Crystal; Method; Remark; Relaxed-ion A/C of the interface [m²/F]; Additional equivalent oxide thickness (EOT) including ionic relaxation [angstrom]
cubic MgAl2O4(100)/face-centered cubic Al(100) stack; r2SCAN+rVV10; "an idealized interface; this method failed its lab check"; 0.9; 0.3
monoclinic La2SiO5(010)/face-centered cubic Pd(111) stack; r2SCAN+rVV10; "an idealized interface; this method failed its lab check"; 0.5; 0.2
t-ZrO2(100) (distorted by relaxation)/rutile-type RuO2(100) stack; r2SCAN+rVV10; "it rests on a soft mode; an idealized interface; this method failed its lab check"; 1.4; 0.5
Fm-3m SrF2(111) on monolayer HfS2; r2SCAN+rVV10; "an idealized interface; this method failed its lab check"; 6.2; 2.1
P-3m1 Mg(OH)2(0001) on P63/mmc Co(0001); r2SCAN+rVV10; "an idealized interface; this method failed its lab check"; -0.7; -0.2
tetragonal LaOBr(001)/cubic NiAl(110) stack; r2SCAN+rVV10; "an idealized interface; this method failed its lab check"; 7.3; 2.5
P41212 TeO2(110) on Fm-3m NiSi2(111); r2SCAN+rVV10; "an idealized interface; this method failed its lab check"; 0.1; 0.0
Fd-3m ZnGa2O4(110) on Pm-3m NiAl(110); r2SCAN+rVV10; "an idealized interface; this method failed its lab check"; 0.1; 0.0
cubic LaAlO3(110)/CaF2-type NiSi2(110) stack; r2SCAN+rVV10; "an idealized interface; this method failed its lab check"; 0.0; 0.0
tetragonal Zr3GeO8(103)/cubic Fe(110) stack; r2SCAN+rVV10; "an idealized interface; this method failed its lab check"; 0.4; 0.2
monoclinic Y2SiO5(20-1)/body-centered cubic Nb(110) stack; r2SCAN+rVV10; "an idealized interface; this method failed its lab check"; -0.6; -0.2
P21/c HfO2(11-1) on Fm-3m TiN(100); r2SCAN+rVV10; "an idealized interface; this method failed its lab check"; -3.0; -1.0
t-HfO2(001)/fcc Ni(100) stack; r2SCAN+rVV10; "an idealized interface; this method failed its lab check"; 1.1; 0.4
P4/nmm LaOBr(001) on Fm-3m TiC(100); r2SCAN+rVV10; "an idealized interface; this method failed its lab check"; 6.4; 2.2
α-CaF2(111)/graphene stack; r2SCAN+rVV10; "an idealized interface; this method failed its lab check"; 8.0; 2.8
rhombohedral YOF(0001)/fcc Cu(111) stack; r2SCAN+rVV10; "an idealized interface; this method failed its lab check"; 0.5; 0.2